Simulation summary

BiSb₃Pb₄O₁₄ in R-3m (on the lattice of BiSb3Sn4O14) was studied in GGA-PBE, where its average nearest-neighbor distance equals 2.187 Å and its average nearest-neighbor distance at the 6-coordinate Pb site equals 2.145 Å.
AuAsP2O7 in C2 (on the lattice of AuSbP2O7) was studied in GGA-PBEsol, where its average nearest-neighbor distance equals 1.650 Å and its average nearest-neighbor distance at the 6-coordinate As site equals 2.247 Å.
ScYN2 in R-3m (on the lattice of ScInN2) was studied in r²SCAN, where its average nearest-neighbor distance equals 2.283 Å and its average nearest-neighbor distance at the 6-coordinate Y site equals 2.342 Å.
Within GGA-PBE, CaFeCO₂ in P4/mmm (on the lattice of SrFeCO2) is found to have an average nearest-neighbor distance of 2.090 Å and an average nearest-neighbor distance at the 12-coordinate Ca site of 2.777 Å.
BeCdO₂ in P3m1 (on the lattice of BeZnO2) was studied in GGA-PBE, where its average nearest-neighbor distance equals 1.733 Å and its average nearest-neighbor distance at the 4-coordinate Cd site equals 2.053 Å.
Within GGA-PBEsol, ordered Sc₀.₅Al₀.₅N in C2/m (+3% shear strain between [010] and [100]) is found to have an average nearest-neighbor distance of 2.073 Å, a shortest Al–neighbor distance in the first coordination shell of 2.024 Å and a first-shell Al bond distance (max.) of 2.184 Å.
Within GGA-PBE, MgSnO₃ in R-3 (on the lattice of MgTiO3) is found to have an average nearest-neighbor distance of 1.989 Å and an average nearest-neighbor distance at the 3-coordinate Sn site of 1.999 Å.
In₆Ga₂Se₅S₃ in Pm (-2.4% biaxial strain in the (001) plane, other dimensions held) was studied in PBE+D3(BJ), where its average nearest-neighbor distance equals 2.497 Å, its shortest In–neighbor distance in the first coordination shell equals 2.496 Å and its first-shell In bond distance (max.) equals 2.761 Å.
Within GGA-PBE, cristobalite-like BAsO₄ (+3% uniaxial strain along [110], other dimensions held) is found to have an average nearest-neighbor distance of 1.524 Å, a shortest O–neighbor distance in the first coordination shell of 1.484 Å and a first-shell O bond distance (max.) of 1.485 Å.
In2SeS in R3m (+3.38% shear strain between [1-100] and [0001]) was studied in PBE+D3(BJ), where its average nearest-neighbor distance equals 2.596 Å, its shortest Se–neighbor distance in the first coordination shell equals 2.637 Å and its first-shell Se bond distance (max.) equals 2.642 Å.
LaPt₃B in P6/mmm (+1.6% biaxial strain in the (0001) plane, other dimensions held) was studied in r²SCAN, where its average nearest-neighbor distance equals 2.436 Å, its shortest Pt–neighbor distance in the first coordination shell equals 2.231 Å and its first-shell Pt bond distance (max.) equals 2.231 Å.
RbAu3PI in P3m1 (+3% shear strain between [11-20] and [0001]) was studied in GGA-PBEsol, where its average nearest-neighbor distance equals 2.580 Å.